Computed values

With r²SCAN+rVV10, we obtain for the Th$_{4}$O$_{7}$(110) surface (Fd$\bar{3}$m, No. 227) a γ$_{surf}$ of 1.47 J m-2.

Calculations on the (1-12) surface of Sr2La2Mg2TaSbO12 (P1) with r2SCAN (remark: may be polar) yield a γ$_{surf}$ of 1.51 J m-2.

With r2SCAN, we obtain for the (010) surface of Li3AlAs2 (Cmce) a γ$_{surf}$ of 0.61 J m-2.

With r2SCAN, we obtain for the Pd$_{4}$VMo$_{7}$N$_{6}$(0001) surface (P$\bar{6}$m2, No. 187) a γ$_{surf}$ of 1.43 J m-2.

Calculations on the (01-14) surface of KSc3Zr2S6 (P-3m1) with r2SCAN yield a γ$_{surf}$ of 0.52 J m-2.

Calculations on a (110)-oriented surface of Pb$_{2}$As$_{2}$O$_{7}$ (lead pyroarsenate) (C2/m, No. 12) with r2SCAN yield a γ$_{surf}$ of 0.41 J m-2.

With r²SCAN+U+rVV10, we obtain for the VO[BO$_{2}$F(OH)](011) surface (P2$_{1}$2$_{1}$2$_{1}$, No. 19) a γ$_{surf}$ of 0.42 J m-2.

Calculations on the (311) surface of Mg2RhGa (Fm-3m) with r²SCAN+rVV10 (remark: perhaps lowered by a distortion) yield a γ$_{surf}$ of 0.99 J m-2.

With r2SCAN, we obtain for the Zr$_{4}$GaSb(11$\bar{2}$0) surface (P$\bar{6}$m2, No. 187) a γ$_{surf}$ of 1.39 J m-2.

Calculations on the HgBe$_{3}$I$_{6}$(4$\bar{3}$$\bar{1}$1) surface (R$\bar{3}$, No. 148) with r²SCAN+rVV10 yield a γ$_{surf}$ of 0.21 J m-2.

With r2SCAN, we obtain for the (110) surface of Na3AuO2 (P42/mnm) a γ$_{surf}$ of 0.41 J m-2.

With r²SCAN+rVV10, we obtain for the Mg$_{5}$Bi$_{2}$Te$_{2}$(112) surface (P$\bar{4}$m2, No. 115) a γ$_{surf}$ of 0.53 J m-2.

With r2SCAN, we obtain for the OsSeS(100) surface (P2$_{1}$3, No. 198) a γ$_{surf}$ of 1.33 J m-2.

Calculations on the (010) surface of SnSi9 (Cc) with r2SCAN yield a γ$_{surf}$ of 1.49 J m-2.

Calculations on the (10-13) surface of AlNbO3 (P-6m2) with r2SCAN (remark: may be polar) yield a γ$_{surf}$ of 2.06 J m-2.

Calculations on the scandium aluminate perovskite(112) surface with r2SCAN yield a γ$_{surf}$ of 1.67 J m-2.